Computed values

Formula, Symmetry, System, Functional, Remark, Result
a single Ag adatom at a B step (with a triangular microfacet) of Zr(0001), -, -, transition-state theory on PBEsol, the same calculation in r2SCAN+rVV10 missed its lab check on barriers, k_edge per path for hopping along the step foot (T = 25 °C) 4.8e+07 s⁻¹; k_edge per path for hopping along the step foot (T = 100 °C) 3.7e+08 s⁻¹; k_edge per path for hopping along the step foot (T = 250 °C) 3.8e+09 s⁻¹; k_edge per path for hopping along the step foot (T = 400 °C) 1.4e+10 s⁻¹
"Si(111), with one H on each top Si atom, after 5.2 exchanges per nm² of H for Cl", -, "one impact of a neutral 50 eV Ar atom, incident along the normal, aimed at a point 0.1 Å from the highest Si atom, on a line that passes 0.10 Å from H 1.5 Å above the top and 0.10 Å from Si at the top, slab at 0 K, depths below the host's highest atom, negative above it", r²SCAN molecular dynamics, "one trajectory, not a mean", depth of the projectile at t = 0.8 fs -4.44 Å; depth of the projectile at t = 5 fs -3.79 Å; depth of the projectile at t = 9.2 fs -3.15 Å; depth of the projectile at t = 13.4 fs -2.51 Å; depth of the projectile at t = 17.3 fs -1.98 Å; depth of the projectile at t = 18.2 fs -1.86 Å
the first transition state in the aqueous cleavage of the Si-N bond of Si(NH2)3-NH2 (a cluster model of silicon nitride) by water (helped by H3PO4), -, "3 further explicit waters, etchant at 1 mol/L, associative path; at this point: Si-O forms", B3LYP-D4/C-PCM, -, magnitude of the imaginary vibrational frequency 83 1/cm; forming Si–O bond distance 2.531 Å
a-InGaZnO₄ with 6.9 surface OH sites per nm², -, "band of the rock of CH3 bonded to Al (2 modes per cell) at the reacting site after the step O-H* + O-AlMe2* → (O)2AlMe* + CH4 (earlier: AlMe3 monomer binds at O-H and loses Me as CH4), supercell cross-section 1.2 nm²", r²SCAN+rVV10, "not checked against measurements; one small patch, and a learned potential made the glass; noisy force constants; the product may have lower forms", out-of-plane IR intensity per cell 14 km/mol
an extra Ar atom in amorphous Ta2N, -, "in one cell, at the highest saddle of the easiest endless path, with nearby atoms Ta 2.38, Ta 2.41, Ta 2.42, N 2.52, Ta 2.56, N 2.58, N 2.73 Å away, without zero-point energy", RPBE on rescaled r²SCAN geometries, not checked against measurements; the chain of hops may not join up in DFT; for H in metallic glasses such barriers are mostly above the measured ones; a learned potential made the glass, "permeation activation energy E_perm per argon atom, from the gas phase 9.42 eV"
surface-hydroxylated m-ZrO₂(-111) (4.5 OH_br/nm²), -, "P atom (bonded to 3 H, and to Zr of the surface) of intact adsorbed PH3, areal coverage of 0.75 per square nanometer", r²SCAN on r²SCAN+rVV10 geometries, -, "atoms-in-molecules (AIM) charge on P in the ground state 1.44 e; Bader charge on core-ionised P, counting the hole's positive charge 0.33 e; core-hole-induced increase in the adsorbate's Bader electron count (overestimates CT) 0.17"
amorphous In-Ga-Zn-O (In:Ga:Zn = 2:1:3), -, "In atom (with a share of the trapped electrons; neighbours O at 2.09, 2.14, 2.16 and 2.54 Å; nearest metal Zn at 2.52 Å; 1.72 Å from the defect) at an O vacancy (charge 0; the missing O was bonded to 3 In and 1 Zn; nearest metals In at 1.7 Å, Zn at 1.9 Å, In at 2.5 Å, In at 2.6 Å and In at 3.2 Å)", LAK ΔSCF on r²SCAN geometries, not checked against measurements; a learned potential made the glass; includes a lasting rearrangement of the glass, In 3d core-level binding energy shift relative to the In average in the defect-free film -0.64 eV
Mo₄₅N₃₀O₂₅ in the amorphous state, -, structure obtained by quenching the liquid, PBEsol, a learned potential made the glass, O–O distance of closest approach 2.33 Å; shortest O–N distance 2.28 Å; shortest O–Mo distance 1.78 Å; N–N distance of closest approach 2.45 Å; shortest N–Mo distance 1.82 Å; Mo–Mo distance of closest approach 2.28 Å
interstitial hydrogen close to the interface of o-Hf₀.₅Zr₀.₅O₂(100) with amorphous SiO₂, -, "amorphous SiO₂ layer, 1.8 Å away from interface 1, bonded to 1 oxygen when the charge is +1 and to 1 silicon when it is -1", HSE06, "one site in one model; the H stays a proton, with its electrons on the stack's own atoms; this method missed its lab check", "a_iso (177Hf, atom with the most spin, q = 0) 325.9 MHz"
t-phase Hf₀.₂₅Zr₀.₇₅O₂ (P42/nmc) with 6.25% Al (cation-site basis) and 1.56% compensating O vacancies (O-site basis), -, "stress-free, Zr₂₃Hf₇Al₂O₆₃ SQS supercell, one configuration", r²SCAN+rVV10, -, mean net Bader charge of Al 2.59 e; mean net Bader charge of Zr 2.69 e; mean net Bader charge of Hf 2.73 e; mean net Bader charge of O -1.37 e
amorphous In-Ga-Zn oxide (In:Ga:Zn = 2:3:1), -, "O atom (bonded to 1 In, 1 Ga and 1 Zn; 3.76 Å from the defect) at interstitial H (charge -1; as a hydroxyl; nearest metals Ga at 2.5 Å, In at 2.6 Å, In at 2.7 Å, In at 3.0 Å and In at 3.2 Å)", r²SCAN, "such values missed their lab check; a learned potential made the glass; it may ionize in a larger cell; metals trap two of the electrons, and in HSE06 such forms are almost never as stable as charge +1", ¹⁷O quadrupolar coupling constant C_Q 3.64 MHz; quadrupolar asymmetry 0.44
bare AlN(0001) with a (2×2) Al adatom reconstruction, -, "reaction B(C2H5)3(g) → B(C2H5)2* + C2H5* (dissociative adsorption; B(C2H5)2 goes to the Al adatom and C2H5 to the Al rest atom) at an adatom and the nearest rest atom (bare Al and bare Al), slab area 1.00 nm² per cell", r²SCAN+rVV10, -, final-state B–Al bond length (new bond) 2.08 Å; final-state C–Al bond length (new bond) 2.01 Å
Zr_i in amorphous Ta₄₀W₃₅Si₂₅, -, "relaxed from the largest voids, site-averaged", PBEsol on r²SCAN geometries, not checked against measurements; a learned potential made the glass; the glass settled further at some sites, dissolution energy relative to bulk Zr 1.20 eV
AlBrCl* → AlCl* + Br* over the clean Al-terminated D023-ZrAl₃(110) surface, -, -, r²SCAN+rVV10//rev-vdW-DF2, the same calculation in rev-vdW-DF2 missed its lab check, forward activation barrier from the adsorbed reactant 0.22 eV
hafnon (HfSiO₄), -, "La–La defect pair (La_Hf–La_Hf), charge 0, spin 1, about C1 symmetry, nucleus: O with 1 Si at 1.61 Å and 2 La at 2.35 to 2.39 Å, 5.57 Å from the atom with the most spin", HSE06, the defect's images may have set the spin's place, integrated p spin density inside the atomic PAW sphere 0.310 electrons
amorphous InGaO_x (In/Ga = 1/2), -, "Ga atom (neighbours O at 1.87, 1.88, 1.92, 1.96 and 2.13 Å; nearest metal In at 3.08 Å), defect-free, melt-quenched sample 3", r²SCAN ΔSCF, not checked against measurements; a learned potential made the glass, Ga 2p core-level binding energy shift relative to the Ga average in the defect-free film -0.40 eV
amorphous TiSi2O6, -, one H2O molecule, rev-vdW-DF2 on r²SCAN+rVV10 geometries, "not checked against measurements; a learned potential made the glass; in some cells one of the path's saddles is unconfirmed, so the barrier may be too low, or a lower path may be missing", "median percolation barrier for permeation through 5 glass cells, each measured from the free gas 0.25 eV; median diffusion barrier over 5 cells (highest point on the lowest-barrier path through the glass, relative to the lowest-energy site) 1.19 eV"
O vacancy with added S near the amorphous ZrO₂/amorphous Al₂O₃ interface, -, "d_int = 0.1 Å (in a-Al₂O₃, from interface #1)", HSE06, one site in one model, "total spin magnetisation in charge state 0 0.00 μ_B; minimum bond length at the S atom (S–Al bond), charge state 0 2.206 Å; q_IAO(S), charge state 0 -0.47 e"
amorphous In-Ga-Zn-O (In:Ga:Zn = 1:4:1), -, "O atom (bonded to 1 Ga and 2 Zn; 2.91 Å from the defect) at interstitial H (charge +1; as a hydroxyl; nearest metals Ga at 2.3 Å, Zn at 2.3 Å, Ga at 2.4 Å, Ga at 2.5 Å and In at 2.8 Å)", r²SCAN, "not checked against measurements; a learned potential made the glass; without the cell's charged background, about 0.2 eV higher per unit of positive charge; with the core hole its sign may differ", initial-state O 1s core-level shift (CLS) from the mean O binding energy in the defect-free film -0.25 eV; defect-induced initial-state shift in the O 1s binding energy of the same atom 0.19 eV
hydroxylated (0001) slab of wurtzite ZnO (bridging OH: 5.6 nm⁻²), -, "surface Zn atom (bonded to 3 O, and to O of the adsorbate; 1.2 Å below the adsorbate-free surface's top heavy atom) beside the adsorbed product of the step O-SnCl3* + H2O → O-SnCl2(OH)* + HCl (earlier: SnCl4 binds at O-H and loses Cl as HCl), areal coverage of 0.92 per square nanometer", r²SCAN+rVV10, the slab has an unscreened polarization field; the product may have lower forms, Zn-O bond length (min) 1.97 Å; largest bonded Zn–O distance 2.01 Å; zinc–oxygen bond distance to the adsorbate 2.01 Å
reaction Cu(P(CH3)3)(acac)* → Cu(P(CH3)3)* + acac* on Al-terminated θ-CuAl2(001) precovered with 10.9 Al per nm², -, "1.83 nm² cell, acac: acetylacetonate", rev-vdW-DF2, the saddle has no imaginary mode on a rigid slab; an earlier saddle may be higher, "Cu–O distance in the transition state, breaking bond 2.79 Å; ZPVE correction to the forward barrier height -0.01 eV"
amorphous In-Ga oxide (In:Ga = 3:1), -, "In atom (bonded to 5 O and 1 H; to 6 O without the defect; 2.36 Å from the defect) at an O vacancy holding one H (charge +1; as H on metal; the missing O was bonded to 3 In and 1 Ga; nearest metals In at 2.0 Å, In at 2.4 Å, Ga at 2.5 Å, In at 2.6 Å and In at 2.8 Å)", r²SCAN, "not checked against measurements; a learned potential made the glass; includes a lasting rearrangement of the glass; without the cell's charged background, about 0.2 eV higher per unit of positive charge; with the core hole its sign may differ", initial-state In 1s core-level shift (CLS) from the mean In binding energy in the defect-free film 0.23 eV; defect-induced initial-state shift in the In 1s binding energy of the same atom 0.24 eV
elementary step SiF₂(CH₃)₂* + * → SiF(CH₃)₂* + F* on Pt(111), -, -, RPBE//rev-vdW-DF2, -, E_TS relative to the gas-phase reactant 1.86 eV
amorphous In-Ga oxide (In:Ga = 1:5), -, "O atom (bonded to 2 In and 2 Ga at 1.91 to 2.33 Å), defect-free, quenched sample 5", HSE06 on r²SCAN geometries, such values missed their lab check; a learned potential made the glass, ¹⁷O quadrupolar coupling constant C_Q 2.76 MHz
α-Bi₂Te₃, -, Na at an interstitial site, r²SCAN+rVV10, -, Bader charge on Na for defect charge state q = +1 0.82 e
AlV₂C, "P6₃/mmc, #194", "Bi diffusion via vacancies, replacing aluminum, with an aluminum-site vacancy as its partner", PBEsol on r²SCAN geometries, not checked against measurements; may not be converged with the cell's size, solute–vacancy binding energy (positive = attractive) 0.63 eV
amorphous GaZnO_x (Ga/Zn = 1/1), -, "Ga atom (bonded to 5 O; 3.98 Å from the defect) at an O vacancy (charge 0; the missing O was bonded to 2 Ga and 1 Zn; nearest metals Ga at 1.2 Å, Ga at 1.6 Å, Zn at 2.1 Å, Zn at 2.8 Å and Ga at 3.2 Å)", r²SCAN, such values missed their lab check; a learned potential made the glass, C_Q(⁷¹Ga) -16.1 MHz; quadrupolar asymmetry 0.30
amorphous Al₂O₃ film with TaN(001) top and bottom electrodes and 4.8 × 10¹⁴ cm⁻² of extra oxygen, -, O atom (bonded to 1 Ta at 1.86 Å and 1 Al at 1.91 Å with an angle of 109°; bonded to the added Ta; 4.1 Å into the amorphous Al2O3 from the electrode's outer plane) at Ta on Al's site (2.4 Å into the amorphous Al2O3 from the electrode's outer plane) in a stack, r²SCAN ΔSCF, "atoms' shifts narrowly missed their lab check; one small model of the interface; the stack has a lower, rebuilt form; the shift's zero is unsure by a few tenths of an eV", O 1s XPS chemical shift from the mean binding energy 3–5.5 Å from the metal electrode in defect-free amorphous Al₂O₃ -1.04 eV
Ta₂N, "P-31m, #162", "Ir diffusion via vacancies, replacing tantalum, with a tantalum-site vacancy as its partner", PBEsol on r²SCAN geometries, not checked against measurements, solute–vacancy binding energy (positive = attractive) 0.42 eV
ZrHfO₄, "Pc, #7", "Ti–Mg defect pair (Ti_Hf–Mg_Hf), polar orthorhombic phase, Hf and Zr in alternate (001) planes, charge -1, spin 1/2, about C1 symmetry, nucleus: Hf with 7 O at 2.02 to 2.28 Å, 2.28 Å from the atom with the most spin", r²SCAN on HSE06 geometries, this charge is never the stable one, N↑ − N↓ in the atom's Voronoi cell -0.011 electrons
amorphous InZnO_x (In/Zn = 1/2), -, "Zn atom (bonded to 4 O; 4.00 Å from the defect) at interstitial H (charge -1; as a hydroxyl; nearest metals Zn at 2.2 Å, Zn at 2.5 Å, Zn at 2.6 Å, In at 2.8 Å and In at 2.9 Å)", r²SCAN, "not checked against measurements; a learned potential made the glass; it may ionize in a larger cell; metals trap two of the electrons, and in HSE06 such forms are almost never as stable as charge +1; without the cell's charged background, about 0.2 eV higher per unit of positive charge; with the core hole its sign may differ", initial-state Zn 1s core-level shift (CLS) from the mean Zn binding energy in the defect-free film 0.20 eV; defect-induced initial-state shift in the Zn 1s binding energy of the same atom -0.10 eV
gas-phase protolysis NiCp(NO) + CH₃OH → Ni(CH₃O)(NO) + CpH, -, -, transition-state theory with Eckart tunneling on PBE0-D3(BJ)//ωB97X-D3(BJ), the same calculation in ωB97M-V missed its lab check on rates; spin-contaminated, log₁₀[k_∞(100 °C)/(cm³ molec⁻¹ s⁻¹)] -27.0; log₁₀[k_∞(200 °C)/(cm³ molec⁻¹ s⁻¹)] -24.0; log₁₀[k_∞(300 °C)/(cm³ molec⁻¹ s⁻¹)] -22.1; log₁₀[k_∞(400 °C)/(cm³ molec⁻¹ s⁻¹)] -20.7